Calculated properties

When substitutional C next to an interstitial F atom in Ge (at the measured lattice, charge +1, Cs symmetry, atom: the defect's F, with 2 Ge as neighbours) is calculated with DFT-r2SCAN, the on-site force constant along the stiffest axis (all other atoms fixed) is 16.4 eV/Å², the on-site force constant along the intermediate principal axis (all other atoms fixed) is 2.52 eV/Å² and the minimum principal value of the onsite force-constant tensor Φii (all other atoms clamped) is 0.72 eV/Å².
We ran DFT-r2SCAN on Hf on Zr's site next to N on O's site in monoclinic ZrO2 [P21/c] (charge +2, at a 3-fold site of O, C1 symmetry, atom: the defect's N, with 1 O, 1 Zr and 1 Hf as neighbours) and found that its on-site force constant along the stiffest axis (all other atoms fixed) is 30.6 eV/Å², its on-site force constant along the intermediate principal axis (all other atoms fixed) is 17.0 eV/Å² and its minimum principal value of the onsite force-constant tensor Φii (all other atoms clamped) is 5.66 eV/Å².
We ran DFT-r2SCAN on a substitutional Si impurity at the Y site next to an interstitial H atom in C-type O3Y2 (charge +2, C1 symmetry, atom: the defect's Si, with 4 O as neighbours) and found that its on-site force constant along the stiffest axis (all other atoms fixed) is 37.3 eV/Å², its on-site force constant along the intermediate principal axis (all other atoms fixed) is 35.6 eV/Å² and its minimum principal value of the onsite force-constant tensor Φii (all other atoms clamped) is 32.0 eV/Å².
When Ga on Al's site next to interstitial H in theta-Al2O3 [C2/m] (charge -1, C1 symmetry, atom: the defect's H, with 2 Al as neighbours) is calculated with DFT-r2SCAN, the on-site force constant along the stiffest axis (all other atoms fixed) is 15.6 eV/Å², the on-site force constant along the intermediate principal axis (all other atoms fixed) is 11.9 eV/Å², the minimum principal value of the onsite force-constant tensor Φii (all other atoms clamped) is 5.38 eV/Å² and the EZP(H) − EZP(D) in the harmonic approximation is 91 meV.
We ran DFT-r2SCAN on a substitutional Al impurity at the Hf site next to a substitutional C impurity at the O site in HfO4Zr [Pc, No. 7] (polar orthorhombic phase, Hf and Zr in alternate (001) planes, charge 0, at a 3-fold site of O, C1 symmetry, atom: the defect's C, with 1 O, 1 Al and 1 Zr as neighbours) and found that its on-site force constant along the stiffest axis (all other atoms fixed) is 25.4 eV/Å², its on-site force constant along the intermediate principal axis (all other atoms fixed) is 15.3 eV/Å² and its minimum principal value of the onsite force-constant tensor Φii (all other atoms clamped) is 6.26 eV/Å².